DFT results

According to r²SCAN+rVV10, single Na atom on free-standing monolayer 1H-MoS2 with a V_MoS3 vacancy complex (one Mo and three neighbouring S, cut from the upper face) (adsorbed state reached from the upper face, periodic substrate layer of 77 atoms) has a highest filled level relative to the vacuum (on the atom's side) of -5.07 eV and a lowest empty level relative to the vacuum (on the atom's side) of -4.62 eV. According to harmonic transition-state theory on r²SCAN+rVV10//rev-vdW-DF2, HF* + O* → OH* + F* on Mo(110) predosed to 6.2 O per nm² (1.12 nm² of surface per periodic cell) (remark: the same calculation in rev-vdW-DF2 missed its lab check on clean surfaces' barriers) has a log10 of the forward rate constant in s⁻¹ (200 °C, per site at unit coverages) of 12.9, a log10 of the forward rate constant in s⁻¹ (300 °C, per site at unit coverages) of 12.9, a log10 of the forward rate constant in s⁻¹ (400 °C, per site at unit coverages) of 13.0 and a log10 of the backward rate constant in s⁻¹ (300 °C, per site at unit coverages) of 6.2. At the hybrid DFT (HSE06) level, near-interface V_O in a HfO2/SiO2/Si(110) heterostructure (1.0 Å into the amorphous SiO2 from interface 2, the first interface of SiO2 with HfO2, at a site bonded to 2 Hf + 1 Si) (remark: one site in one model; shallow levels aren't counted) shows a stable charge across the gap of Si of 0.00 e. According to optB88-vdW//PBE0-D3(BJ), the gas-phase reaction Al(CH3CH(CH2)CH3)2(N(CH3)2) → Al(CH3CH(CH2)CH2)(CH3CH(CH2)CH3) + HN(CH3)2 (remark: the same calculation in ωB97M-V missed its lab check on main-group barriers; the saddle lies below the separated products) has an activation enthalpy at 298 K (one step) of 153.7 kJ/mol. At the HSE06 ΔSCF level, an O atom (bonded to 2 Si at 1.63 Å with an angle of 151°; 3.5 Å from the defect's centre; 0.1 Å into the amorphous SiO2 from the interface) at a Si dangling bond (backed by three Si, a centre of the Pb family) (charge +1; 1.5 Å into the Si from the interface) in a stack of Si(110) with an overlayer of SiO2 (model 2) (remark: atoms' shifts narrowly missed their lab check; one small model of the interface) shows a core-level O 1s binding-energy shift (relative to the same atom without the defect) of 0.45 eV. According to ωB97M-V//ωB97X-D3(BJ), the gas-phase dissociative electron attachment e⁻ + SnCl2(PMe3) → SnCl2⁻ + PMe3 (remark: not checked against measurements) has a thermochemical threshold energy at 0 K of -0.52 eV. According to ωB97X-D3(BJ), gaseous toluene⁺ (doublet, cation of: toluene) has a lowest Hirshfeld spin population on one CH group of 0.02 and a highest Hirshfeld spin population on one CH group of 0.35. At the DFT (r2SCAN) level, the 11 non-hydroxyl O atoms (those within 4 Å of the defect) at interstitial H (charge +1; as a hydroxyl; nearest metals Zn at 2.4 Å, In at 2.6 Å, In at 2.7 Å, Zn at 2.9 Å and Zn at 3.0 Å) in a-InGaZnO4 obtained at a quenching rate of 3 K ps⁻¹ (remark: not checked against measurements; a learned potential made the glass; without the cell's charged background, about 0.2 eV higher per unit of positive charge) shows a mean initial-state O 1s binding-energy shift (relative to the same atoms without the defect) of 0.07 eV. According to ωB97X-D3(BJ), gaseous CrBr⁻ (septet, anion of: chromium monobromide) (remark: a ground state's spin is unsure) has a zero-point energy of 0.011 eV and a harmonic wavenumber of 182 cm-1. According to PBEsol on rescaled r²SCAN geometries, an unsupported nanowire of diameter 1.22 nm with its axis along [0001], made of Ru in P6_3/mmc, #194 (37 atoms in one repeat length) (remark: this method missed its lab check on elements' work functions) has a work function of 4.70 eV. According to one-shot HSE06 on r²SCAN+rVV10 orbitals and geometries, a freestanding HfO2 membrane with (101) faces and 8 cation layers, derived from the polar oIII polymorph (Pca2_1) (polar axis [001], H2O-covered surfaces (3 H2O/36 Å² each)) (remark: not checked against measurements; it may have no barrier to the lower form; sensitive to the arrangement of H; only metastable; the k-mesh can miss a band edge) has an ionisation energy (polarization's positive face) of 4.25 eV, an ionisation energy (polarization's negative face) of 7.34 eV, an electron affinity (polarization's positive face) of 0.70 eV, an electron affinity (polarization's negative face) of 3.79 eV and a calculated band gap (counting any surface states) of 3.55 eV. At the vdW-DF2 level, N2H4(ads) on clean Ir(111) (associative (non-dissociative) adsorption at 0.98 nm⁻²) shows a shortest bond from adsorbate N to surface Ir of 2.25 Å. According to r²SCAN+rVV10, the etch step (*Ge)(*GeH)(*Si)Si(OH) + H2O(g) + H2O(g) → (*Ge)(*GeH)Si(OH)2 + *SiH + H2O(g) (H2O breaking the Si-Si back bond, with a second H2O as the proton's relay) on dimerized Si0.5Ge0.5(100)-(2×1) with all dimer atoms singly capped by hydrogen (initial coordination shell of Si: O at 1.66 Å, Si at 2.36 Å, two Ge at 2.41 and 2.47 Å, rupture of the 2.36 Å bond, supercell area 1.22 nm²) (remark: one random arrangement of the alloy) has a lower bound on the transition state's imaginary frequency of 290 cm-1. At the PBE0-D3(BJ) level, gaseous [BaH2]2 shows a Ba-H distance (centre to ligand) of 2.412 Å, an intrinsic atomic orbital charge on the central Ba of 1.69 e, a Bader charge on the central Ba of 1.34 e and a distance between the two central atoms of 3.176 Å. At the rev-vdW-DF2 level, the splitting of adsorbed TiBr3 into adsorbed TiBr2 and one bromine adatom on the silicon-terminated (210) face of TiSi (axis lengths b < c < a) shows a Ti-Br distance in the transition state (breaking bond) of 3.28 Å, a magnitude of the transition state's imaginary frequency (rigid slab) of 47 cm-1, a net Bader charge on the adsorbate in the transition state of -0.56 e and a zero-point correction to the forward barrier of -0.01 eV. At the CCSD(T)//ωB97X-D3(BJ) level, the gas-phase dissociative electron attachment e⁻ + Ti(NMe2)(OH)2 → Ti(NMe2)(OH) + OH⁻ (remark: not checked against measurements) shows a thermochemical threshold energy at 0 K of 3.69 eV. At the r²SCAN-D4/SMD//B3LYP-D4 level, Sn–O bond cleavage in Sn(OH)2F-OSn(OH)3 (a cluster model of SnO2) by HF together with H3O⁺ in aqueous solution (1 M pre-complexed etchant, +3 explicit H2O, new metal-ligand bond forms first) (remark: this method missed its lab check; the metal has fewer neighbors than in many solids, so may react far more easily than its film; the metal may hold too few waters; ωB97M-V's barriers on metals are below measured ones; forms with a further bridge, which can be much lower, were left out) shows a Gibbs energy barrier at 25 °C (largest rise from the reactants or any minimum reached first) of 62.8 kJ/mol and a log10 of the Eyring rate per bond in s⁻¹ (25 °C, 1 mol/L of preassociated etchant) of 1.8. At the PBEsol + Boltzmann transport with a constant relaxation time level, Heusler ScPd2Sn in Fm-3m (r2SCAN structure) (remark: the same calculation in r2SCAN missed its lab check on Hall coefficients for a constant mean free path) shows an ordinary weak-field Hall coefficient at 295 K (negative if electron-like) of 3.83 ×10⁻¹⁰ m³/C. According to r²SCAN+rVV10, single In atom on freestanding pristine monolayer GaS (at its adsorption site) (remark: this method missed its lab check) has a distance from the sheet's mid-plane of 4.50 Å. According to HISS, a-In-Ga-Zn-O (In:Ga:Zn = 1:3:2) containing an O_i defect (at a site where it rests at charge 0 as a peroxide ion, with O bonded to Zn at 2.06 Å, In at 2.16 Å, Zn at 2.17 Å, and O bonded to Zn at 1.94 Å, Zn at 1.99 Å, Fermi level at the conduction band minimum, against ½O2) (remark: a learned potential made the glass; not checked against measurements, and a related check on crystals missed; a single hole may be bound too weakly; one site in one model) has a formation energy (charge -1) of -0.27 eV. At the r²SCAN+rVV10//rev-vdW-DF2 level, Mo(NH)Cl2* → MoNCl2* + H* on the Mo/N-terminated β-Mo2N(001) surface (remark: this method puts whole depositions too far uphill) shows a reaction energy (each species adsorbed separately) of -0.06 eV. According to harmonic transition-state theory on r²SCAN+rVV10//rev-vdW-DF2, the reaction CH3CH2CH2* → CH3CHCH2* + H* on Co/Si-terminated CoSi(100) (remark: the same calculation in rev-vdW-DF2 missed its lab check on barriers; the slab's lower magnetic state isn't used) has a log10 of the forward rate constant in s⁻¹ (200 °C) of 5.8, a log10 of the forward rate constant in s⁻¹ (300 °C) of 7.1, a log10 of the forward rate constant in s⁻¹ (400 °C) of 8.1 and a log10 of the backward rate constant in s⁻¹ (300 °C, per site at unit coverages) of 7.9. According to B3LYP-D4/C-PCM, Ge–Ge oxidation in Ge(GeH3)2(OH)–GeH3 (Ge cluster model) by HO2⁻(aq) (one-step oxidation, [etchant] = 1 M, 3 extra explicit H2O) (remark: this method missed its lab check; ωB97M-V's barriers for Ge and SiGe are far above those from measured etch rates) has a Gibbs energy rise at 25 °C (between the two points that set ωB97M-V's barrier) of 70.7 kJ/mol. According to RPBE//PBE0-D3(BJ), the gas-phase reaction HfCpCl3 → HfCpCl2 + Cl (remark: not checked against measurements) has a reaction enthalpy at 298 K of 450.4 kJ/mol. According to r²SCAN-D4//ωB97X-D3(BJ), the gas-phase ion-pair formation e⁻ + Ir(C5Me5)(cod) → Ir(C5Me5)⁻ + cod⁺ + e⁻ (cod: 1,5-cyclooctadiene) (remark: not checked against measurements) has a thermochemical threshold energy at 0 K of 12.45 eV. According to hybrid DFT (HSE06), P at the N position next to a N vacancy in c-BN (at the lowest point of the migration energy curve) (remark: not checked against measurements) has a relaxation volume (charge +1, Fermi level at the valence band top) of 9.0 Å³ and a relaxation volume (charge +1, Fermi level at the conduction band bottom) of 9.6 Å³. According to harmonic transition-state theory on optB88-vdW//rev-vdW-DF2, the reaction Rh(acac)(CO)2* → Rh(CO)2* + acac* on Rh(111) precovered with 10.2 H per nm² (1.57 nm² cell, acac: acetylacetonate) (remark: the same calculation in rev-vdW-DF2 missed its lab check on clean surfaces' barriers; the barrier may be too high, as the path starts above the reactants' lowest state; may be too fast, as any rise to the separated fragments isn't counted) has a log10 of the forward rate constant in s⁻¹ (200 °C) of -1.8, a log10 of the forward rate constant in s⁻¹ (300 °C) of 0.8, a log10 of the forward rate constant in s⁻¹ (400 °C) of 2.7 and a log10 of the reaction probability per collision from the gas (300 °C, if the layer doesn't block it) of 0.0. According to r²SCAN+rVV10, the reaction Si3H8(g) + H* → SiH3* + Si2H6(g) (exchange with a surface group; the molecule's Si atom gives one of its own H atoms to the leaving group, and takes the surface's) at a surface Si atom on H-covered Si(001)-2×1, with one C atom just under the site (cell cross-section 2.36 nm² parallel to the surface) (remark: not checked against measurements; a lower path may exist; the saddle covers only part of the step) has an activation barrier (from the adsorbed state) of 1.82 eV, a transition-state energy (relative to the separated reactants) of 1.40 eV, a reverse barrier (from the adsorbed products) of 1.78 eV and an overall barrier (largest rise from any state to a later one, desorption included) of 1.82 eV. At the r²SCAN on HSE06 geometries level, C at an interstitial site in beta-Si3N4 (+3 charge state, S = 1/2, symmetry close to Cs) shows a net spin on all the C atoms of 0.55 electrons, a net spin on all the N atoms of 0.34 electrons and a net spin on all the Si atoms of 0.11 electrons. According to rev-vdW-DF2, Ti(CH3CH(CH3)O) adsorbed on Si-terminated C49-TiSi2(021) (axes a < c < b) has a net Bader charge on the adsorbate of 0.84 e, a work function change on adsorption (one adsorbate per 1.36 nm²) of -0.52 eV and a highest harmonic wavenumber of the adsorbate of 3025 cm-1. At the ωB97M-V/C-PCM//B3LYP-D4 with no outer waters level, the aqueous ligand substitution [TeO(OH)5]⁻ + HF → [TeOF(OH)4]⁻ + H2O (remark: not checked against measurements, and ωB97M-V/SMD's mean absolute error on binding constants is 8.1 log units) shows a log10 of the equilibrium constant at 25 °C of 7.4. According to transition-state theory with Eckart tunneling on ωB97M-V//ωB97X-D3(BJ), the gas-phase ligand exchange SiHCl3 + AlI3 → SiHCl2I + AlClI2 (remark: not checked against measurements) has a log10 of the rate constant in cm³ molecule⁻¹ s⁻¹ (100 °C, high-pressure limit) of -23.4, a log10 of the rate constant in cm³ molecule⁻¹ s⁻¹ (200 °C, high-pressure limit) of -21.7, a log10 of the rate constant in cm³ molecule⁻¹ s⁻¹ (300 °C, high-pressure limit) of -20.6 and a log10 of the rate constant in cm³ molecule⁻¹ s⁻¹ (400 °C, high-pressure limit) of -19.7.